When an In atom (bonded to 5 O; 3.74 Å from the defect) at an O vacancy holding two H (charge +2; as one H on metal and a hydroxyl; the missing O was bonded to 2 In, 1 Ga and 1 Zn; nearest metals Zn at 2.0 Å, Ga at 2.1 Å, In at 2.6 Å, In at 2.7 Å and Ga at 3.3 Å) in amorphous InGaZnO4 of low density (4.75 g/cm³) is calculated with HSE06 on r2SCAN geometries (remark: such values missed their lab check, which had only other elements; a learned potential made the glass), the QCC C_Q for In-115 is 234 MHz.
We ran DFT-r2SCAN on an In atom (with a share of the trapped electrons; neighbours O at 2.19, 2.21, 2.32, 2.36 and 2.38 Å; nearest metal In at 2.89 Å; 3.18 Å from the defect) at interstitial H (charge -1; as a hydroxyl; nearest metals In at 2.7 Å, In at 2.7 Å, In at 2.8 Å, In at 3.0 Å and In at 3.1 Å) in amorphous form of In2O3 (remark: such values missed their lab check, which had only other elements; a learned potential made the glass; it may ionize in a larger cell; metals trap two of the electrons, and in HSE06 such forms are almost never as stable as charge +1) and found that its QCC C_Q for In-115 is -245 MHz and its electric-field-gradient (EFG) asymmetry η is 0.57.
When an In atom (bonded to 6 O at 2.14 to 2.43 Å) in amorphous In-Ga-Zn-O (In:Ga:Zn = 10:1:1) (defect-free, melt-quenched sample 2) is calculated with LAK on r2SCAN geometries (remark: such values missed their lab check, which had only other elements; a learned potential made the glass; the sign means little, as η is near 1), the QCC C_Q for In-115 is 185 MHz.
When an In atom (bonded to 6 O; 2.74 Å from the defect) at interstitial H (charge +1; as a hydroxyl; nearest metals In at 2.6 Å, In at 2.7 Å, In at 2.7 Å, In at 3.0 Å and Ga at 3.0 Å) in amorphous oxide of In and Ga in the atomic ratio 1:1 is calculated with DFT-r2SCAN (remark: such values missed their lab check, which had only other elements; a learned potential made the glass; includes a lasting rearrangement of the glass), the QCC C_Q for In-115 is -179 MHz and the electric-field-gradient (EFG) asymmetry η is 0.56.
We ran DFT-r2SCAN on an In atom (bonded to 6 O; 2.80 Å from the defect) at interstitial H (charge +1; as a hydroxyl; nearest metals In at 2.5 Å, In at 2.7 Å, In at 2.8 Å, In at 2.8 Å and In at 2.9 Å) in amorphous In-Zn oxide (In:Zn = 5:1) (remark: such values missed their lab check, which had only other elements; a learned potential made the glass) and found that its QCC C_Q for In-115 is 197 MHz and its electric-field-gradient (EFG) asymmetry η is 0.64.
When an In atom (neighbours O at 2.09, 2.12, 2.17, 2.18, 2.19 and 2.26 Å; nearest metal Ga at 2.87 Å; 2.56 Å from the defect) at interstitial H (charge +1; as a hydroxyl; nearest metals In at 2.6 Å, In at 2.6 Å, In at 2.9 Å, In at 3.2 Å and Ga at 3.4 Å) in amorphous oxide of In and Ga in the atomic ratio 2:1 is calculated with HSE06 on r2SCAN geometries (remark: such values missed their lab check, which had only other elements; a learned potential made the glass), the QCC C_Q for In-115 is -150 MHz and the electric-field-gradient (EFG) asymmetry η is 0.61.
When an In atom (bonded to 6 O at 2.09 to 2.30 Å) in amorphous In-Ga oxide (In:Ga = 3:1) (defect-free, quenched sample 3) is calculated with r2SCAN with semicore states (remark: such values missed their lab check, which had only other elements; a learned potential made the glass), the QCC C_Q for In-115 is 171 MHz.
When an In atom (bonded to 5 O at 2.02 to 2.23 Å) in amorphous In-Ga-Zn-O (In:Ga:Zn = 3:1:2) (defect-free, melt-quenched sample 3) is calculated with LAK on r2SCAN geometries (remark: such values missed their lab check, which had only other elements; a learned potential made the glass), the QCC C_Q for In-115 is -187 MHz.
When an In atom (bonded to 6 O; 3.62 Å from the defect) at an O vacancy holding one H (charge -1; as H on metal; the missing O was bonded to 3 In and 1 Ga; nearest metals Ga at 1.4 Å, In at 2.0 Å, In at 2.5 Å, In at 3.6 Å and Ga at 3.9 Å) in amorphous In-Ga-Zn-O (In:Ga:Zn = 3:1:1) is calculated with DFT-r2SCAN (remark: such values missed their lab check, which had only other elements; a learned potential made the glass; metals trap two of the electrons, and in HSE06 such forms are almost never as stable as charge +1), the QCC C_Q for In-115 is -111 MHz and the electric-field-gradient (EFG) asymmetry η is 0.14.
When an In atom (bonded to 6 O; 3.48 Å from the defect) at an O vacancy (charge +2; the missing O was bonded to 3 In and 1 Zn; nearest metals Zn at 2.1 Å, In at 2.2 Å, In at 2.8 Å, In at 2.9 Å and Ga at 3.1 Å) in amorphous In-Ga-Zn-O (In:Ga:Zn = 2:1:1) is calculated with HSE06 on r2SCAN geometries (remark: such values missed their lab check, which had only other elements; a learned potential made the glass; includes a lasting rearrangement of the glass), the QCC C_Q for In-115 is -156 MHz.
We ran LAK on r2SCAN geometries on an In atom (bonded to 6 O at 2.16 to 2.38 Å) in amorphous oxide of In and Zn in the atomic ratio 1:1 (defect-free, melt-quenched sample 3) (remark: such values missed their lab check, which had only other elements; a learned potential made the glass) and found that its QCC C_Q for In-115 is -144 MHz.
We ran HSE06 on r2SCAN geometries on an In atom (bonded to 5 O; 3.80 Å from the defect) at interstitial H (charge -1; as H on metal; nearest metals In at 2.0 Å, In at 2.1 Å, In at 2.3 Å, Zn at 2.8 Å and Ga at 3.4 Å) in amorphous In-Ga-Zn oxide (In:Ga:Zn = 5:1:3) (remark: such values missed their lab check, which had only other elements; a learned potential made the glass; usually not the lowest form at this charge) and found that its QCC C_Q for In-115 is -166 MHz.
We ran LAK on r2SCAN geometries on an In atom (bonded to 5 O; 2.65 Å from the defect) at an O vacancy (charge +2; the missing O was bonded to 1 In and 2 Ga; nearest metals Ga at 2.2 Å, In at 2.6 Å, Ga at 3.0 Å, Zn at 3.4 Å and In at 3.5 Å) in amorphous In-Ga-Zn-O (In:Ga:Zn = 1:3:2) (remark: such values missed their lab check, which had only other elements; a learned potential made the glass; includes a lasting rearrangement of the glass) and found that its QCC C_Q for In-115 is 430 MHz.
We ran HSE06 on r2SCAN geometries on an In atom (neighbours O at 2.02, 2.05, 2.09 and 2.13 Å; nearest metal In at 3.22 Å; 2.42 Å from the defect) at an O vacancy (charge +2; the missing O was bonded to 3 In; nearest metals In at 2.2 Å, In at 2.4 Å, In at 2.6 Å, In at 3.2 Å and Zn at 3.3 Å) in amorphous oxide of In and Zn in the atomic ratio 2:1 (remark: such values missed their lab check, which had only other elements; a learned potential made the glass; the sign means little, as η is near 1) and found that its QCC C_Q for In-115 is 219 MHz and its electric-field-gradient (EFG) asymmetry η is 0.99.
We ran DFT-r2SCAN on an In atom (bonded to 6 O; 3.45 Å from the defect) at an O vacancy holding two H (charge 0; as two H on metals; the missing O was bonded to 1 In and 3 Zn; nearest metals Zn at 2.1 Å, Zn at 2.1 Å, Zn at 2.3 Å, In at 2.3 Å and Zn at 3.2 Å) in amorphous oxide of In and Zn in the atomic ratio 1:3 (remark: such values missed their lab check, which had only other elements; a learned potential made the glass) and found that its QCC C_Q for In-115 is -139 MHz and its electric-field-gradient (EFG) asymmetry η is 0.73.
We ran LAK on r2SCAN geometries on an In atom (bonded to 5 O; 2.01 Å from the defect) at an O vacancy (charge +2; the missing O was bonded to 4 In; nearest metals In at 2.0 Å, In at 2.2 Å, In at 2.5 Å, Ga at 3.2 Å and In at 3.5 Å) in amorphous oxide of In and Ga in the atomic ratio 1:2 (remark: such values missed their lab check, which had only other elements; a learned potential made the glass; includes a lasting rearrangement of the glass) and found that its QCC C_Q for In-115 is -171 MHz.
We ran DFT-r2SCAN on an In atom (bonded to 5 O at 2.05 to 2.37 Å) in amorphous In-Ga-Zn-O (In:Ga:Zn = 2:2:1) (defect-free, melt-quenched sample 4) (remark: such values missed their lab check, which had only other elements; a learned potential made the glass; the sign means little, as η is near 1) and found that its QCC C_Q for In-115 is -205 MHz and its electric-field-gradient (EFG) asymmetry η is 0.98.
When an In atom (bonded to 6 O at 2.10 to 2.28 Å) in amorphous In-Ga-Zn-O (In:Ga:Zn = 4:1:1) (defect-free, melt-quenched sample 4) is calculated with r2SCAN with semicore states (remark: such values missed their lab check, which had only other elements; a learned potential made the glass), the QCC C_Q for In-115 is -218 MHz.